Computed values

According to r2SCAN, a substitutional F impurity at the S site (F_S) (site 3 of 4) in 8H-zinc(II) sulfide (P6₃mc, #186) (F doping level: 4.17%) has a lattice parameter along the a axis of 3.804 Å, a lattice constant c of 24.84 Å, a mean dopant-site bond length (CN = 4) of 2.232 Å and a ΔV_atom/V_atom of -0.655 %.

At the r2SCAN level, Sc₄AsSe₄ (I4/m, #87) shows a lattice parameter along the a axis of 8.590 Å, a lattice constant c of 5.478 Å, a volumetric mass density of 4.689 g/cm³, an average nearest-neighbour interatomic distance of 2.656 Å and an average bond length from Se to its 5 closest atoms of 2.744 Å.

At the r2SCAN level, InCu₃Au₂ (P6̄2m, #189) shows a lattice parameter along the a axis of 4.946 Å, a lattice constant c of 4.346 Å, a volumetric mass density of 12.61 g/cm³, an average nearest-neighbour interatomic distance of 2.722 Å and a minimum interatomic distance of 2.715 Å.

According to rVV10, HgAlSCl (P3m1) has a lattice parameter along the a axis of 3.628 Å and a lattice constant c of 9.261 Å.